{"compound": "Na3La2TiS6", "space_group": "C2/m", "method": "r2SCAN meta-GGA", "E_hull [meV per atom]": 56, "E_coh per atom [eV/atom]": 4.69, "volumetric mass density [g/cm³]": 3.48}